DFT results

[DFT (LDA)] Mn at the (11-23)[1-100] symmetric tilt grain boundary in hcp Ru, substituting for Ru, 1.21 solute atoms per nm²: magnetic moment of the Mn solute = 2.90 μB
[DFT (r2SCAN)] one excess H2O in molecular or dissociated (2 OH) form in a-InGaZnO (In/Ga/Zn = 2/3/1), at a site beside a void where it rests at charge 0 as two hydroxyls, with O bonded to In at 2.09 Å, In at 2.21 Å, and O bonded to Zn at 1.94 Å, In at 2.14 Å (remark: a learned potential made the glass; not checked against measurements, and a related check on crystals missed; one site in one model): energy as two hydroxyls less that as the whole molecule = -0.41 eV
[harmonic transition-state theory on r2SCAN+rVV10//rev-vdW-DF2] reaction Al(EtCp)Cl* → Al(EtCp)* + Cl* on Al/Co-terminated CoAl(110) (remark: the same calculation in rev-vdW-DF2 missed its lab check on barriers; the barrier may be too low, as DFT didn't follow the whole path; the slab's lower magnetic state isn't used): log10 of the forward rate constant in s⁻¹ (200 °C) = 2.4, log10 of the forward rate constant in s⁻¹ (300 °C) = 4.1, log10 of the forward rate constant in s⁻¹ (400 °C) = 5.3, log10 of the backward rate constant in s⁻¹ (300 °C, per site at unit coverages) = 6.4
[rev-vdW-DF2] reaction Zn(N(CH3)2)(C2H5)* → Zn(N(CH3)2)* + C2H5* on W(110) (remark: this method missed its lab check): activation barrier from the adsorbed reactant = 0.32 eV, energy of the transition state relative to the gas-phase reactant = -2.46 eV
[hybrid DFT (HSE06)] N on O's site in amorphous In-Ga-Zn oxide (In:Ga:Zn = 1:3:2), at an O site originally bonded to Ga at 1.85 Å, In at 2.09 Å, In at 2.09 Å (remark: a learned potential made the glass; not checked against measurements, and a related check on crystals missed; one site in one model): transition level above valence band (+1/-1) = 2.26 eV
[RPBE ΔSCF on r2SCAN+rVV10 geometries] bare Al(111), surface Al atom (bonded to 6 Al, and to N of the adsorbate; 0.6 Å above the adsorbate-free surface's top heavy atom) beside the adsorbed product of the step SiMe3(NMe2) → SiMe3* + NMe2*, coverage 0.91 per nm² (remark: its lab check passed, but had no case like this; the product may have lower forms): core-level Al 2p3/2 binding energy (from the Fermi level, calibrated to one measured line) = 72.78 eV, core-level Al 2p3/2 binding-energy shift (relative to the substrate's own line) = 0.14 eV
[r2SCAN+rVV10] a-Al2O3 with a surface OH coverage of 7.2 per nm², reaction OH* + BuCCH → C6H9* + H2O (BuCCH = 1-hexyne), 1.11 nm² cell (remark: not checked against measurements; one patch of a glass that a learned potential made; the slab has a lower form): reaction energy (from the separated reactants to the adsorbed products) = 0.11 eV, reaction energy (from the separated reactants to the separated products) = 1.27 eV, reaction energy (from the separated reactants to the separated products, with the surface annealed) = 1.01 eV, desorption energy of the gaseous product = 1.16 eV
[DFT (PBEsol)] perovskite SrTiO3 with 1 Ba for Sr in 8 formula units, stress-free, space group R3, pseudocubic axes a ≤ b ≤ c, single domain at 0 K and fixed strain (remark: the same calculation in r2SCAN+rVV10 missed its lab check; functionals disagree on how polar it is; seems to include a switch that may be irreversible; the cell is polar, so this may be a frozen ferroelectric's response; its symmetry isn't settled; omits the quantum motion that keeps real SrTiO3 non-polar): permittivity between fields of ±1 MV/cm (along c) = 269, polarization induced by 1 MV/cm (along c, in the stiffer sense) = 10.00 μC/cm², energy density stored at 1 MV/cm (along c, in the stiffer sense) = 4.18 J/cm³, polarization induced by 1 MV/cm (along c, in the softer sense) = 37.39 μC/cm², energy density stored at 1 MV/cm (along c, in the softer sense) = 3.92 J/cm³
[DFT (r2SCAN)] vacant Ga site with added H near the interface between amorphous Al2O3 and the amorphous InGaZnO4 beneath it, 2.2 Å into the amorphous InGaZnO4 from interface 1 (remark: one site in one model; includes a wider rearrangement of the stack; the passivant doesn't stay bonded at the defect; an unsure charge correction; not checked against measurements): binding energy (positive if bound) relative to interstitial H 4.7 Å into the amorphous InGaZnO4 (Fermi level at the VBM of amorphous InGaZnO4) = 0.08 eV
[r2SCAN+rVV10] rock salt AlN with Ca on 8.33% of the cation sites and Ta on 4.17% of the cation sites, stress-free, one quasi-random Al42Ca4Ta2N48 cell: effective coordination number of Al = 5.8, mean bond length of Al = 2.042 Å, effective coordination number of Ta = 5.9, mean bond length of Ta = 2.076 Å, effective coordination number of Ca = 5.9, mean bond length of Ca = 2.231 Å
[optB88-vdW//r2SCAN+rVV10] bare molybdenum(110), MoCl5 adsorbed on a full inhibitor layer of pinacolborane (bound by HBpin → BC6H12O2* + ½ H2; 2.6 per nm²), 1.54 nm² cell (remark: not checked against measurements; the adsorbed precursor is ionized, so this holds only at about one per cell): molecular adsorption energy (negative if bound) = -2.05 eV
[hybrid DFT (HSE06)] 4H-SiC (space group P63mc), Mg on C's site, 4H polytype, quasi-cubic (k) C site, charge +2, 2 unpaired electrons, Mg relaxed off the site (remark: its small supercell probably lowers the symmetry; from a small supercell, whose images affect the defect strongly): distance from Mg to Si (the nearest Si among the neighbors of Mg and of its starting site) = 2.26 Å, stretching force constant between Mg and Si (the nearest Si among the neighbors of Mg and of its starting site) = 12.1 eV/Å², distance from Mg to Si (the 2nd to 4th nearest Si among the neighbors of Mg and of its starting site) = 2.42 Å, stretching force constant between Mg and Si (the 2nd to 4th nearest Si among the neighbors of Mg and of its starting site) = 8.0 eV/Å²
[r2SCAN+rVV10] TiO2:F (α-PbO2 structure, 4 F_O and 1 V_Ti in the 16-f.u. cell), lowest arrangement found, stress-free (remark: this method missed its lab check; these methods wrongly put other TiO2 phases below rutile; the α-PbO2-type cell's phonons weren't tested): energy relative to the rutile phase = -21.8 meV per formula unit
[rev-vdW-DF2//r2SCAN+rVV10] bare copper(111), reaction Si2Cl6 → Si(SiCl3)Cl2* + Cl* at a full inhibitor layer of butanethiol (bound by BuSH → C4H9S* + ½ H2; 6.1 per nm²), less one molecule per cell,, 1.48 nm² cell (remark: not checked against measurements): transition-state energy (relative to the separated reactants) = 1.08 eV, activation barrier (from the adsorbed state) = 1.62 eV, shift of the transition-state energy by the inhibitor (inhibited less uninhibited surface, each at its best site) = 0.82 eV
[r2SCAN+rVV10] monoclinic (P21/c) Hf0.5Zr0.5O2 with Sn on 37.5% of the cation sites, stress-free, one quasi-random Sn12Hf10Zr10O64 cell (remark: the monoclinic phase is strongly distorted): effective coordination number of Sn = 5.9, mean bond length of Sn = 2.070 Å, effective coordination number of Hf = 6.0, mean bond length of Hf = 2.097 Å, effective coordination number of Zr = 6.0, mean bond length of Zr = 2.110 Å
[hybrid DFT (HSE06)] LiMgAuSn (space group F-43m), r2SCAN structure (remark: the lattice has imaginary phonons at 295 K in one or more functionals): ballistic conductance per area (across the (001) plane) = 0.243 ×10¹⁵ S/m², ballistic conductance per area (across the (110) plane) = 0.246 ×10¹⁵ S/m², ballistic conductance per area (across the (111) plane) = 0.255 ×10¹⁵ S/m²